Simulation summary

Compound & Space group & System & Theory & Remark & Result \\
\hline
a-InGaZnO$_{4}$ obtained at a quenching rate of 270 K ps⁻¹ & - & O atom (bonded to 1 In, 1 Ga and 1 Zn; 3.44 Å from the defect) at an O vacancy (charge +2; the missing O was bonded to 1 In, 2 Ga and 1 Zn; nearest metals Ga at 2.1 Å, In at 2.2 Å, Ga at 2.3 Å, Zn at 2.4 Å and Ga at 3.6 Å) & LAK on r2SCAN geometries & such values missed their lab check; a learned potential made the glass & ¹⁷O quadrupolar coupling constant C_Q 4.61 MHz \\
gaseous RhCp2 & - & name: bis(cyclopentadienyl)rhodium & B2GP-PLYP-D3(BJ)//ωB97X-D3(BJ) & not checked against measurements & vertical ionisation energy (VIE) 4.68 eV; IP_ad 4.51 eV; adiabatic EA 0.05 eV; vertical detachment energy of the anion 0.71 eV \\
gaseous Ge(NH2)⁻ & - & triplet, anion of: amidogermanium & ωB97X-D3(BJ) & - & Hirshfeld atomic charge of Ge -0.66 e; net Hirshfeld charge on the amido (NH2) group -0.34 e; unpaired spin population on germanium from Hirshfeld analysis 1.83; amido ligand spin population (Hirshfeld) 0.17 \\
CHC(CH)N adsorbed on Mo(111) & - & - & rev-vdW-DF2 & this method missed its lab check & energy of formation from CH$_{4}$(g), NH$_{3}$(g) and H$_{2}$(g) 2.20 eV \\
hexagonal gallium nitride & P6$_{3}$mc & substitutional Mn on the Ga site at the (11$\bar{2}$0) prismatic stacking fault, with a shift of 1/2[1-101], charge -1 & r2SCAN & - & magnetic moment of Mn at the site nearest the fault plane 4.33 Bohr magnetons; μ(Mn) far from the fault 4.32 Bohr magnetons \\
gaseous AlH2(SH) & - & name: dihydrido(sulfanyl)aluminium & ωB97M-V//ωB97X-D3(BJ) & - & S 3p character of the orbital vacated on vertical ionization 91 %; Al 3p character of the orbital vacated on vertical ionization 7 %; RMS radius of the orbital vacated by vertical ionization 1.3 Å \\
Ge(110) surface with each topmost Ge atom bonded to one H atom & - & etch step (*Ge)(*GeH)2GeH + NH3(g) → (*Ge)(*GeH)GeH(NH2) + *GeH2 (NH3 breaking the Ge-Ge chain bond), 1.36 nm² cell & rev-vdW-DF2//r2SCAN+rVV10 & r2SCAN+rVV10 missed its lab check on barriers & E$_{act}$ (adsorbed reactants → TS) 1.86 eV; ΔE$_{TS}$ vs. isolated reactants 1.69 eV; reverse barrier 0.47 eV; overall activation energy (maximum energy increase from any state to any subsequent state) 1.86 eV \\
2H-tungsten disulfide & P6$_{3}$/mmc & C$_\text{S}$-C$_\text{S}$ complex, 2H polytype, at the measured lattice, charge 0, atom: W with 2 C at 2.03 Å and 4 S at 2.40 Å, 2.0 Å from the defect & PBEsol ΔSCF on r2SCAN geometries & such values missed their lab check, which had only other elements & W 4f core-level shift (CLS) referenced to the ideal bulk crystal -0.45 eV \\